Crystal, Space group, Case, Method, Remark, Result
NiFe, -, "thin (001)-oriented layer, film thickness ~9 Å, {110}-oriented with respect to the parent cubic axes, Mn in place of the outermost Fe", PBE, -, workfunction 4.07 eV
ScZrGa2Ge2, Amm2, "(010) surface, 3.9 Å film", LDA, doubtful, electronic DOS in a window of about ±0.2 eV centered on the Fermi energy 0.603 states/eV per atom
SnSi2, #74, -, LDA, doubtful, electronic DOS in a window of about ±0.2 eV centered on the Fermi energy 0.134 states/eV per atom
ZrTiO4, Pmma, "(100) surface, 7.8 Å film", PBE, -, electron affinity χ 4.36 eV
CaSb2, P21/m, "neutral Ca vacancy, 24-atom cell", PBEsol, -, mean radial displacement of the defect's first coordination shell (positive outward) -0.083 Å; maximum displacement of a host atom from its unrelaxed position 0.297 Å
In2GaAl2AsSb4, #5, -, BLYP+D3(BJ), doubtful: it includes the strain energy of another functional's geometry, ΔHf -0.18 eV/atom
ordered RbBr0.5I0.5, #123, -, LDA, -, calculated width of the largest electronic gap close to EF 3.715 eV; calculated energy gap between occupied and unoccupied states 3.715 eV
(010) MgCd2S3 surface, #44, 18.4 Å thin film, SCAN, doubtful: it includes the strain energy of another functional's geometry, surface formation energy 0.50 J/m2